DFT results

The (010) facet of ordered Mg0.5Cd0.5Te (C2/m) (10.5 Å thin film) was studied in PBEsol (remark: doubtful), where its density of states within about 0.2 eV of the Fermi level equals 0.265 states/eV per atom.
The (100) facet of Ta3Mo (Pmma) (6.9 Å thin film) was studied in optPBE-vdW, where its density of states within about 0.2 eV of the Fermi level equals 1.155 states/eV per atom.
The (100) surface of CeTiGe (P4/nmm) (8.0 Å film) was studied in PBEsol, where its density of states within about 0.2 eV of the Fermi level equals 2.737 states/eV per atom, its spin polarisation near the Fermi level equals 52.51 % and its largest spin moment on one atom equals 0.980 μB.
Within r²SCAN, the (100) facet of Ti2Mo2N3 (I4/mmm) (6.3 Å thin film) is found to have a density of states within about 0.2 eV of the Fermi level of 0.553 states/eV per atom.
Within BEEF-vdW, the (100) surface of TaRh2 (Cmmm) (3.9 Å film) is found to have a density of states within about 0.2 eV of the Fermi level of 0.833 states/eV per atom.
The (100) facet of BaRuZnP (P4/nmm) (7.9 Å thin film) was studied in optB88-vdW, where its density of states within about 0.2 eV of the Fermi level equals 0.589 states/eV per atom.
SrAuP (P-6m2) was studied in vdW-DF2, where its density of states within about 0.2 eV of the Fermi level equals 0.237 states/eV per atom and its mean Fermi velocity equals 3.903 10⁵ m/s.
The (110) facet of IrNiCuAl (F-43m) (4.1 Å thin film) was studied in PBEsol, where its density of states within about 0.2 eV of the Fermi level equals 1.012 states/eV per atom.
Within r²SCAN, the (10-11) facet of Mg2Hf2Pt3 (R-3m) (3.9 Å thin film) is found to have a density of states within about 0.2 eV of the Fermi level of 0.350 states/eV per atom.
The (110) facet of MgAg2Cu (Fm-3m) (6.7 Å thin film) was studied in rev-vdW-DF2 (remark: doubtful), where its density of states within about 0.2 eV of the Fermi level equals 0.409 states/eV per atom.
Ti2NbPd (P4/mmm) was studied in r²SCAN, where its density of states within about 0.2 eV of the Fermi level equals 0.837 states/eV per atom and its mean Fermi velocity equals 3.774 10⁵ m/s.
HfIrSn (F-43m) was studied in optB88-vdW, where its density of states within about 0.2 eV of the Fermi level equals 1.371 states/eV per atom and its mean Fermi velocity equals 2.528 10⁵ m/s.